Computed values

Crystal	Symmetry	System	Functional	Remark	Result
ScSe2	C2/m, #12	-	r²SCAN	-	elongation of the equilibrium morphology 1.25; ECS flatness 1.67; fraction of the Wulff shape covered by the predominant {hkl} family 47 %; weighted surface energy of the Wulff shape 0.337 J/m^2; formation energy at a particle size of 5 nm -1.470 eV/atom; particle sphericity from the Wulff construction 0.80
Ti8Gd7O26	P1, #1	-	r2SCAN+U	-	bulk elastic modulus 127 GPa
Nb2Mo2C3	C2/m	-	GGA-PBEsol	-	density 8.29 g/cm^3; energy above the convex hull of competing phases 37 meV/atom; N(E_F) 0.47 per eV per atom
Bi4GeTe7	P-3m1, #164	-	r2SCAN+rVV10	-	modulus of rigidity 21 GPa; Young's modulus (Y) 51 GPa
Rb2SiS3	C2/m, #12	-	r²SCAN	-	ΔH_f -1.3 eV/atom
(001) InGdBr6 surface	C2, #5	-	r2SCAN+rVV10	-	valence band maximum below the vacuum level 7.7 eV
CaAl2O4 (calcium monoaluminate)	P21/m, #11	-	PBE0	-	calculated band-gap energy 7.7 eV
MoSn3Hf12O32	C2, #5	-	r²SCAN	the magnetic order is undecided	magnetic moment per atom 0.0 μ_B/atom
L10 FePd	P4/mmm	(101) surface	the study of adsorption in BEEF-vdW (on RPBE's structures)	-	standard deviation of the oxygen adsorption energy over the BEEF-vdW ensemble 0.19 eV
B19 PtMo	-	-	r2SCAN+rVV10	-	V/N 15 Å^3/atom
Hf3TaRu4	P4/mmm	(110) surface	r²SCAN	-	work function 4.5 eV
MgGa2GeN4	I-42m	-	a fit to the RPA's screening (on r2SCAN's bands)	-	range-separation parameter 1.40 Å⁻¹
MoY2O5	Pnma, #62	-	r2SCAN+U	-	ΔH_f -3.2 eV/atom
Zn3MnHf4	P4/mmm, #123	-	r²SCAN	-	V/N 17 Å^3/atom
CaGe4O9	C2, #5	-	HSE06 with spin-orbit coupling where it matters, over all directions	-	average electron effective mass 0.37 m_0
SnCd3Cu6Ge2S12	I-42m, #121	neutral sulfur vacancy, under sulfur-rich conditions	r²SCAN	-	formation energy 1.7 eV